Computed values

## LiAcSi [P6_3/mmc]
r²SCAN results
ΔEf: -0.56 eV per atom

## CaEuPt2 [Cmcm]
r²SCAN results
ΔEf: -0.96 eV per atom

## Nb2F9 [P1]
r²SCAN results
ΔEf: -3.23 eV per atom

## Na4Cu2S3 [Cm]
r²SCAN results
ΔEf: -0.93 eV per atom